Computed values

Within harmonic transition-state theory on optB88-vdW//rev-vdW-DF2, CH3OH* → CH3O* + H* on acac-precovered Mo(110) (2.3 acac/nm²) (1.75 nm² cell, acac: acetylacetonate) (remark: the same calculation in rev-vdW-DF2 missed its lab check on clean surfaces' barriers; the layer has a lower arrangement that the search missed; the barrier may be too high, as the path starts above the reactants' lowest state; any barrier to entering the layer is left out) is found to have a log10 of the unblocked reaction probability per gas-surface encounter at 300 °C (no blocking by the layer) of -1.2.

CH3OH(a) → CH3O(a) + H(a) on Ru(0001) precovered with 1.3 2,3-dimethylbutadiene/nm² (1.59 nm² cell, dmbd: 2,3-dimethylbutadiene) was studied in harmonic transition-state theory on rev-vdW-DF2 (remark: this method missed its lab check on clean surfaces' barriers; any barrier to entering the layer is left out), where its log10 of the unblocked reaction probability per gas-surface encounter at 300 °C (no blocking by the layer) equals -1.3.

the dissociation of adsorbed Al(CH3)2Cl into adsorbed Al(CH3)Cl and CH3 on mixed Al/Sc-terminated Al3Sc(111) precovered with 16.4 aluminum atoms per nm² (1.16 nm² cell) was studied in harmonic transition-state theory on RPBE//rev-vdW-DF2 (remark: the saddle has no imaginary mode on a rigid slab; the surface itself rearranges; may be too fast, as any rise to the separated fragments isn't counted), where its log10 of the reactive sticking coefficient at 300 °C equals -2.7.

the reaction Ir(MeCp)(chd)* → Ir(cyclo[CH2CHCHCHCHCH])(MeCp)* + H* on Ir(211) precovered with 7.7 NH per nm² (1.82 nm² cell, chd: 1,3-cyclohexadiene) was studied in harmonic transition-state theory on rev-vdW-DF2 (remark: this method missed its lab check on clean surfaces' barriers; the barrier may be far too high, as the path may not begin at the reactant's lowest pose; the barrier may be too low, as DFT didn't follow the whole path; DFT didn't follow the whole path; may be too fast, as any rise to the separated fragments isn't counted), where its log10 of the unblocked reaction probability per gas-surface encounter at 300 °C (no blocking by the layer) equals -3.7.

Within harmonic transition-state theory on r²SCAN+rVV10//rev-vdW-DF2, the reaction N2H4* → 2 NH2* on Rh(111) precovered with 9.9 CO per nm² (1.01 nm² cell) (remark: the same calculation in rev-vdW-DF2 missed its lab check on clean surfaces' barriers; any barrier to entering the layer is left out; the slab's lower magnetic state isn't used) is found to have a log10 of the unblocked reaction probability per gas-surface encounter at 300 °C (no blocking by the layer) of 0.0.

Within harmonic transition-state theory on rev-vdW-DF2, the reaction SiHCl3* → SiHCl2* + Cl* on Co/Si-terminated CoSi(100) precovered with 1.9 (EtCp) per nm² (1.56 nm² cell) (remark: this method missed its lab check on clean surfaces' barriers; any barrier to entering the layer is left out; DFT didn't follow the whole path) is found to have a log10 of the unblocked reaction probability per gas-surface encounter at 300 °C (no blocking by the layer) of -1.0.

Within harmonic transition-state theory on r²SCAN+rVV10//rev-vdW-DF2, MoF6* dissociation into MoF5* and F* on the Si-terminated (112) surface of tetragonal MoSi2 with 7.3 preadsorbed H atoms per nm² (1.24 nm² cell) (remark: the same calculation in rev-vdW-DF2 missed its lab check on clean surfaces' barriers; the surface itself rearranges; the layer rearranges into a higher form than its reference, and a lower one may exist; any barrier to entering the layer is left out; the saddle is mainly another motion than the bond's breaking; may be too fast, as any rise to the separated fragments isn't counted) is found to have a log10 of the unblocked reaction probability per gas-surface encounter at 300 °C (no blocking by the layer) of 0.0.

scission of Si3H8* into SiH3SiH2* and SiH3* on Si-terminated TiSi2 (111) in the C54 structure, precovered with 5.9 I atoms per nm² (1.36 nm² cell) was studied in harmonic transition-state theory on RPBE//rev-vdW-DF2 (remark: the layer has a lower arrangement that the search missed; the layer rearranges into a higher form than its reference, and a lower one may exist), where its log10 of the unblocked reaction probability per gas-surface encounter at 300 °C (no blocking by the layer) equals -27.5.